Ag2PbS4Zn in I-42m, under an applied pressure of 3 GPa by PBEsol+D3(BJ) -> electronic density of states near the Fermi level (within about 0.2 eV) 0.144 states/eV per atom
Cu2GeS2Se in Imm2, biaxial ε∥ = -0.5%, (001) plane by WC -> electronic density of states near the Fermi level (within about 0.2 eV) 0.060 states/eV per atom